Calculated properties

When a PKA on the Si sublattice of O₂Si (α-quartz structure, bonded to 4 O, 180-atom cell at 0 K, kicked about 3° off [0001], 42° from pointing at a bonded neighbour, on a line that passes 0.9 Å from the O atom 4.3 Å ahead, one trajectory after a recoil of 46.9 eV) is calculated with r2SCAN molecular dynamics, the excess potential energy over the defect-free crystal at t = 3.77 fs is 8.82 eV, the excess potential energy over the defect-free crystal at t = 5.08 fs is 11.30 eV, the excess potential energy over the defect-free crystal at t = 7.19 fs is 12.09 eV, the excess potential energy over the defect-free crystal at t = 11.07 fs is 15.23 eV, the excess potential energy over the defect-free crystal at t = 16.87 fs is 19.14 eV and the excess potential energy over the defect-free crystal at t = 24.18 fs is 25.74 eV.

We ran r2SCAN molecular dynamics on a PKA on the In sublattice of ordered In₀.₅Ga₀.₅As (CuAu-ordered zinc blende structure, bonded to 4 As, 144-atom cell at 0 K, kicked about 3° off [-1-1-1], 67° from pointing at a bonded neighbour, on a line that passes 2.1 Å from the As atom 4.3 Å ahead, one trajectory after a recoil of 9.09 eV) (remark: may be off, as a trajectory didn't conserve energy well) and found that its excess potential energy over the defect-free crystal at t = 8.04 fs is 0.31 eV, its excess potential energy over the defect-free crystal at t = 10.99 fs is 0.51 eV, its excess potential energy over the defect-free crystal at t = 16.99 fs is 0.95 eV, its excess potential energy over the defect-free crystal at t = 23.17 fs is 1.36 eV, its excess potential energy over the defect-free crystal at t = 32.79 fs is 1.91 eV and its excess potential energy over the defect-free crystal at t = 49.94 fs is 2.92 eV.